{"compound": "tetragonal MgNb2Ni3", "space_group": "P4/mmm", "system": "ε_biax = +1.6% in the (001) plane, all other strains zero", "method": "PBEsol", "theoretical energy gap [eV]": 0.00}
{"compound": "rhombohedral Al5As6In2Sb", "space_group": "R3m", "method": "rev-vdW-DF2", "remark": "doubtful: it includes the strain energy of another functional's geometry", "formation energy [eV/atom]": -0.33}
{"compound": "CrAs2", "space_group": "P63/mmc", "method": "PET-OMat-S (machine-learned potential)", "lowest zone-center optical phonon frequency (negative if imaginary) [cm-1]": 52.69}
{"compound": "anti-K2NiF4-type Ca4OP2", "method": "r2SCAN", "remark": "without LO-TO splitting", "highest Γ-point phonon frequency [cm-1]": 470}
{"compound": "hexagonal Au2NiSn2", "space_group": "P-6m2", "method": "r2SCAN", "formation energy [eV/atom]": -0.06}
{"compound": "trigonal AlS3Si", "space_group": "P-31m", "method": "PBEsol", "electron band mass [m_0]": 0.43}
{"compound": "monoclinic CrNaS4Ti", "space_group": "Cm", "method": "HSE06", "remark": "without LO-TO splitting", "highest Γ-point phonon frequency [cm-1]": 401}
{"compound": "tetragonal FrGaO2", "space_group": "I-42d", "system": "ε_biax = -3.6% in the (001) plane, all other strains zero", "method": "r2SCAN", "theoretical lowest direct bandgap [eV]": 4.046}
{"compound": "rhombohedral CdPb2Se4Sn", "space_group": "R3m", "system": "ε_[0001] = -0.8%, uniaxial", "method": "MACE-MPA-0 (machine-learned potential)", "mean atomic volume [Å3/atom]": 27.8}
{"compound": "stannite Cu2GeTe4Zn", "system": "ε_[110] = -1.5%, uniaxial", "method": "r2SCAN", "mean atomic volume [Å3/atom]": 27.0}
{"compound": "LiRh2NiC", "space_group": "P4/mmm", "system": "on the lattice of MgRh2NiC", "method": "PBEsol", "magnetization M [μB per atom]": 0.00}
{"compound": "CaZr2Ni2", "space_group": "I4/mmm", "system": "on the lattice of CaZr2Ir2", "method": "r²SCAN-L", "electronic density of states near the Fermi level (within about 0.2 eV) [states/eV per atom]": 0.824}